Calculated properties

Q: What does DFT-r2SCAN give for B_P in InAl₃P₄ (space group P4̄3m, no. 215) (an ordered alloy) (remark: this charge state isn't settled)?
A: The nearest-neighbour distance dNN of B (neighbour: Al), charge 0 is 2.17 Å and the displacement of B from the lattice site in charge state 0 is 0.07 Å.